Calculated properties

We ran LDA on GaHfTl2 (space group #69) and found that its D(E) averaged from about 0.4 eV below to about 0.4 eV above EF is 0.389 states/eV per atom. When a Zn_In center (9-fold site) in In3La5O (space group #69) (1 out of 12) is calculated with r2SCAN (remark: doubtful: the average over energy may be far from the value at the Fermi level itself, and can even change the other way), the D(E) averaged from about 0.4 eV below to about 0.4 eV above EF is 0.843 states/eV per atom. When Pb substituting for Ga in Nb2GaC MAX phase (space group P63/mmc) (1 in 8) is calculated with optPBE-vdW, the D(E) averaged from about 0.4 eV below to about 0.4 eV above EF is 0.440 states/eV per atom. When a Vac_Ga^{0} center in GaY3Zn2 (space group #164) (36-atom simulation cell) is calculated with BEEF-vdW, the D(E) averaged from about 0.4 eV below to about 0.4 eV above EF is 0.852 states/eV per atom. We ran r²SCAN+SOC on a Pt_Rh center in Al3PdRh2Zr3 (space group #157) (1 out of 6) and found that its D(E) averaged from about 0.4 eV below to about 0.4 eV above EF is 0.434 states/eV per atom. When AuMg4P4Pd9 (space group #8) (distant pair) is calculated with PBEsol, the D(E) averaged from about 0.4 eV below to about 0.4 eV above EF is 0.266 states/eV per atom. When a Vac_N^{0} center (site 2 of 5) in Al5AsInN5 (space group #156) (36-atom simulation cell) is calculated with PBEsol, the D(E) averaged from about 0.4 eV below to about 0.4 eV above EF is 0.217 states/eV per atom. We ran r²SCAN+rVV10 on a Ta_Zr center in HgZr (space group #123) (1 out of 16) and found that its D(E) averaged from about 0.4 eV below to about 0.4 eV above EF is 0.861 states/eV per atom. We ran HISS on a Vac_Ga^{0} center in GaPtZr (space group #194) (36-atom simulation cell) and found that its D(E) averaged from about 0.4 eV below to about 0.4 eV above EF is 0.520 states/eV per atom. When a Ga_Pt^{0} center (4-fold site) in Ga4IrPt3Sr2 (space group #115) (30-atom simulation cell) is calculated with MVS, the D(E) averaged from about 0.4 eV below to about 0.4 eV above EF is 0.430 states/eV per atom. When AlCuGaTa (space group #47) is calculated with r²SCAN+SOC, the D(E) averaged from about 0.4 eV below to about 0.4 eV above EF is 0.237 states/eV per atom. We ran PBEsol on a Nb_Hf center (13-fold site) in Hf6RhSn2 (space group #189) (1 out of 18) and found that its D(E) averaged from about 0.4 eV below to about 0.4 eV above EF is 0.793 states/eV per atom. We ran HSE06 on a neutral Al vacancy in V2AlN (space group P63/mmc) (32-atom cell) and found that its D(E) averaged from about 0.4 eV below to about 0.4 eV above EF is 0.473 states/eV per atom. We ran SCAN+rVV10 on Ge7Sn5 (space group #8) and found that its D(E) averaged from about 0.4 eV below to about 0.4 eV above EF is 0.087 states/eV per atom. When an O_i^{0} center in CoIrO6Pb (space group #149) (27-atom simulation cell) is calculated with HSE06, the D(E) averaged from about 0.4 eV below to about 0.4 eV above EF is 0.086 states/eV per atom, the spin polarization near the Fermi level is -4.47 % and the maximum local spin moment is 1.133 Bohr magnetons. We ran HSE06 on a Sr_Ca center in Ca2CuO3 (space group #71) (1 out of 10) and found that its D(E) averaged from about 0.4 eV below to about 0.4 eV above EF is 0.097 states/eV per atom. We ran vdW-DF3-opt1 on I substituting for S (next to 2 Cu and 2 Ge) in Cu2GeS3 (space group Imm2) (1 in 15) and found that its D(E) averaged from about 0.4 eV below to about 0.4 eV above EF is 0.157 states/eV per atom. When a Fe_Cu center in AgCuMg (space group #129) (1 out of 8) is calculated with r2SCAN, the D(E) averaged from about 0.4 eV below to about 0.4 eV above EF is 0.322 states/eV per atom, the spin polarization near the Fermi level is -17.21 %, the total spin magnetic moment of the cell is 2.818 Bohr magnetons and the maximum local spin moment is 3.050 Bohr magnetons. When Y substituting for U in UIr2 (space group Fd-3m) (1 in 8) is calculated with HISS, the D(E) averaged from about 0.4 eV below to about 0.4 eV above EF is 0.621 states/eV per atom, the spin polarization near the Fermi level is 16.92 % and the maximum local spin moment is 2.429 Bohr magnetons. We ran WC on Ca4MgZn3 (space group #139) and found that its D(E) averaged from about 0.4 eV below to about 0.4 eV above EF is 0.737 states/eV per atom. When a Vac_Sr^{0} center in InMg2PtSr (space group #107) (25-atom simulation cell) is calculated with r2SCAN, the D(E) averaged from about 0.4 eV below to about 0.4 eV above EF is 0.447 states/eV per atom. When a Mo_Sn^{0} center (9-fold site) in MoSn5 (space group #140) (24-atom simulation cell) is calculated with r²SCAN+D3(BJ), the D(E) averaged from about 0.4 eV below to about 0.4 eV above EF is 0.422 states/eV per atom. When a Nb_In center in InPd3 (space group #221) (1 out of 8) is calculated with v2-sregTM, the D(E) averaged from about 0.4 eV below to about 0.4 eV above EF is 0.615 states/eV per atom. When Al2As2In2NP (space group #25) is calculated with revTPSS, the D(E) averaged from about 0.4 eV below to about 0.4 eV above EF is 0.064 states/eV per atom. We ran HSE06 on a Pt_Rh^{0} center in BPt2Rh4Sc2 (space group #139) (36-atom simulation cell) and found that its D(E) averaged from about 0.4 eV below to about 0.4 eV above EF is 0.513 states/eV per atom. When a Ga_Ge center (site 3 of 3) in Co6Ge6Li (space group #162) (1 out of 18) is calculated with HSE06, the D(E) averaged from about 0.4 eV below to about 0.4 eV above EF is 0.279 states/eV per atom. When a Ca_Sr^{0} center in AuCaSi3Sr (space group #69) (24-atom simulation cell) is calculated with HSE06, the D(E) averaged from about 0.4 eV below to about 0.4 eV above EF is 0.144 states/eV per atom. We ran AM05 on an Ag_Au center in AuBe12 (space group #139) (1 out of 4) and found that its D(E) averaged from about 0.4 eV below to about 0.4 eV above EF is 0.245 states/eV per atom. When a neutral Ga-on-Al antisite (site 2 of 2) in Ir5GaAl4 (space group P4/mmm) (40-atom cell) is calculated with rMS-RPBEl, the D(E) averaged from about 0.4 eV below to about 0.4 eV above EF is 0.383 states/eV per atom. When a Ti_Sc center in Cu3Ga2Sc (space group #194) (1 out of 6) is calculated with PBEsol, the D(E) averaged from about 0.4 eV below to about 0.4 eV above EF is 0.391 states/eV per atom. When a Ga_Pb center (site 1 of 2) in NbO6Pb2Zr (space group #160) (1 out of 8) is calculated with r2SCAN, the D(E) averaged from about 0.4 eV below to about 0.4 eV above EF is 0.320 states/eV per atom. When a B_i^{0} center in AuCaGeLa (space group #216) (32-atom simulation cell) is calculated with r2SCAN, the D(E) averaged from about 0.4 eV below to about 0.4 eV above EF is 0.349 states/eV per atom.